- Lu-doped wurtzite AlN with Lu on 50% of cation sites, relaxed lattice parameters and positions (zero stress), one Al<sub>24</sub>Lu<sub>24</sub>N<sub>48</sub> SQS, no configurational averaging: r2SCAN+rVV10 (remark: not checked against measurements) unit-cell parameter a 3.441 Å, c lattice parameter 5.083 Å
- wurtzite BeO (P63mc), vanadium (V, which isn't a vacancy) on Be's site: DFT-r2SCAN unpaired electron number in the q = -3 state 4, V local moment for q = +2 (PAW sphere) 0.95 μ_B, V local moment for q = +1 (PAW sphere) 1.81 μ_B, V local moment for q = 0 (PAW sphere) 2.53 μ_B, V local moment for q = -1 (PAW sphere) 3.03 μ_B, V local moment for q = -2 (PAW sphere) 3.23 μ_B
- reactant complex for gas-phase abstraction from IrCl3 by atomic hydrogen to give IrCl2 and HCl, on the quartet potential energy surface: PBE0-D3(BJ)//ωB97X-D3(BJ) (remark: not checked against measurements; strong spin-orbit coupling is left out) relative enthalpy ΔH at 298 K (isolated reactants taken as zero) -217.3 kJ/mol
- the reaction IrO(Me-amd)* → Ir(Me-amd)* + O* on Ir(111), Me-amd: N,N'-dimethylacetamidinate: optB88-vdW//rev-vdW-DF2 (remark: this method puts whole depositions too far uphill) reaction energy with each species adsorbed separately 0.26 eV
- a-SiO<sub>2</sub> terminated by OH at an areal density of 4.1 nm⁻², band of the scissor of CH2 bonded to C and N (mixed with the antisymmetric deformation of CH3 bonded to N; antisymmetric deformation of CH3 bonded to C; the lower in wavenumber of 2 such; one mode per cell) at the reacting site after the step O-H* + Hf(NEtMe)4 → O-Hf(NEtMe)3* + HNEtMe, slab model with a cell area of 1.5 nm²: rev-vdW-DF2 (remark: not checked against measurements; one small patch, and a learned potential made the glass; the product may have lower forms) IR band intensity per simulation cell (electric field along the surface normal) 1.8 km/mol
- bare Mo(110) surface, band of the in-plane vibration of H bonded to three Mo (mixed with the up-and-down vibration of H bonded to three Mo; the higher in wavenumber of 2 such; one mode per cell) at the reacting site before the step Br* + H* → HBr (earlier: HBr dissociates at a bond to H), slab model with a cell area of 1.1 nm²: r2SCAN+rVV10 (remark: not checked against measurements) IR band intensity per simulation cell (electric field along the surface normal) 0.4 km/mol
- amorphous In-Ga-Zn oxide (In:Ga:Zn = 2:1:1), In atom (neighbours O at 2.06, 2.08, 2.11 and 2.32 Å; H at 1.85 Å; nearest metal Ga at 3.14 Å; 1.84 Å from the defect) at an O vacancy holding one H (charge -1; as H on metal; the missing O was bonded to 4 In; nearest metals In at 1.9 Å, In at 2.4 Å, In at 2.7 Å, In at 2.9 Å and In at 3.5 Å): LAK on r2SCAN geometries (remark: such values missed their lab check, which had only other elements; a learned potential made the glass; it may ionize in a larger cell; metals trap two of the electrons, and in HSE06 such forms are almost never as stable as charge +1) ¹¹⁵In quadrupolar coupling constant C_Q -154 MHz, asymmetry parameter η of the electric field gradient tensor 0.54
- pristine TiN(100), intact adsorbed MeSO3H, adsorbate coverage of 0.86 per nm²: r2SCAN on r2SCAN+rVV10 geometries (remark: at best metastable, as a reacted form is lower) work function Φ of the adsorbate/substrate system 2.42 eV
- gas-phase dissociation BH(OEt) → BH + OEt: B2GP-PLYP-D3(BJ)//ωB97X-D3(BJ) (remark: not checked against measurements; a structure keeps a stray imaginary mode) BDE(0 K) 5.21 eV
- oxygen at the coincidence-lattice interface between the (001) faces of Mo and TiN, area per solute 0.79 nm², supercell with 8:9 surface cells, rotation angle 45°, in-plane strains in TiN of -0.7% and -0.7%: DFT-r2SCAN (remark: not checked against measurements; an idealized interface, with no sites tried inside the TiN) fracture-surface segregation energy of an interstitial solute relative to bulk Mo, solute on the TiN side (negative if bound) -2.50 eV
- GaAs (No. 216), As vacancy at the intrinsic stacking fault on (111), net charge +1 e: r2SCAN (VASP) (remark: not checked against measurements; uncertain by about 0.005 eV from the potential step across the fault) dopant segregation energy at the site closest to the fault plane, taken from the side of the polar fault with the lower dopant energy, negative values meaning segregation is favored -0.088 eV
- Rh (No. 225), under (111)[1-10] shear, all other stress components relaxed: RPBE shear force per unit deformed area at 1.4% shear strain 1.77 GPa, shear force per unit deformed area at 3.5% shear strain 4.38 GPa, shear force per unit deformed area at 7% shear strain 8.29 GPa, shear force per unit deformed area at 10.5% shear strain 11.2 GPa, shear force per unit deformed area at 12.2% shear strain 12.1 GPa, shear force per unit deformed area at 14% shear strain 12.6 GPa
- layered hexagonal (held flat) Ga0.75Sc0.25N with B on 12.5% of the cation sites, stress-free, one quasi-random Ga30Sc12B6N48 cell: DFT-r2SCAN (remark: not checked against measurements) unit-cell parameter a 3.302 Å, c lattice parameter 4.814 Å
- hydrogen-passivated silicon (001) 2×1 surface with one Sn neighbour in the top layer, at the nearest equivalent site not bonded to the reaction site, reaction H* + H* → H2(g) (recombinative desorption) at neighbouring atoms of two dimers in one row (Si-H and Si-H), 2.36 nm² simulation cell: r2SCAN+rVV10 (remark: this method missed its lab check on barriers) activation barrier 2.33 eV, ΔE‡_rev (adsorbed products) 0.06 eV, energetic span δE, max(E<sub>j</sub> − E<sub>i</sub>) with state j after state i, desorption included 2.33 eV
- pristine Pd(111), O atom (in ClMoO2; bonded to Mo) of the adsorbed product of the step MoO2Cl2 → MoO2Cl* + Cl*, adsorbate coverage of 0.95 per nm²: PBEsol ΔSCF on r2SCAN+rVV10 geometries (remark: its lab check passed, but had no case like this; the product may have lower forms) binding energy E<sub>b</sub> of the oxygen 1s level with respect to the Fermi energy after calibration to one experimental line 529.66 eV
- interstitial O in amorphous Ga-Zn oxide (Ga:Zn = 1:2), at a site where it rests at charge 0 as a peroxide ion, with O bonded to Zn at 1.92 Å, Zn at 2.08 Å, and O bonded to Ga at 1.88 Å, Zn at 2.03 Å: DD-PBE0 (remark: a learned potential made the glass; not checked against measurements, and a related check on crystals missed; one site in one model; includes a lasting rearrangement of the glass) transition level ε(0/2-) measured down from the CBM 1.84 eV, transition level ε(0/2-) measured from the VBM 1.94 eV